Ga5Al3Sb5As3 (Pm, monoclinic) was studied in r²SCAN, where its mean distance from the Sb site to its 4 nearest neighbours equals 2.683 Å.
Within r²SCAN, Li5SbO4 (C2/m, monoclinic) is found to have a mean distance from the Sb site to its 4 nearest neighbours of 2.125 Å.
Within r²SCAN, ZnCdSbN3 (Cm, monoclinic) is found to have a mean distance from the Sb site to its 4 nearest neighbours of 2.009 Å.
Within r²SCAN, SrGeSb2O8 (C2/m, monoclinic) is found to have a mean distance from the Sb site to its 4 nearest neighbours of 1.889 Å.
Within r²SCAN, In3Ga2Sb5 (indium gallium antimonide) (C2, monoclinic) is found to have a mean distance from the Sb site to its 4 nearest neighbours of 2.767 Å.
Within r²SCAN, zinc antimonate (ZnSb2O6) (C2/m, monoclinic) is found to have a mean distance from the Sb site to its 4 nearest neighbours of 1.955 Å.
Ga5Sb3As2 (C2) was studied in r²SCAN, where its mean distance from the Sb site to its 4 nearest neighbours equals 2.644 Å.
In4GaAlSb6 (indium gallium aluminum antimonide) (Cm, monoclinic) was studied in r²SCAN, where its mean distance from the Sb site to its 4 nearest neighbours equals 2.783 Å.